Calculated properties

At the r²SCAN level, Ga<sub>4</sub>NiCo<sub>2</sub>Y (R-3m) shows a cell length a of 4.018 Å, a unit-cell edge length c of 25.50 Å, a mass per unit volume of 7.607 g/cm^3, an average nearest-neighbor distance of 2.489 Å, a distance from yttrium to the closest atom in its first coordination shell of 2.944 Å and a distance from yttrium to the furthest atom in its first coordination sphere of 2.944 Å.
At the r²SCAN+rVV10 level, ordered PbS<sub>0.5</sub>Se<sub>0.5</sub> (R3m) shows an incompressibility of 37 GPa.
According to BEEF-vdW, tantalum diselenide (TaSe<sub>2</sub>) (R-3m) has a DOS near E<sub>F</sub> (about ±0.2 eV) of 0.570 states/eV per atom.
According to GGA-PBEsol, ordered Ge<sub>1.5</sub>Si<sub>1.5</sub>N<sub>4</sub> (R3) (under uniaxial strain of -3% in the [0001] direction) has an effective mass of electrons of 0.38 m_0.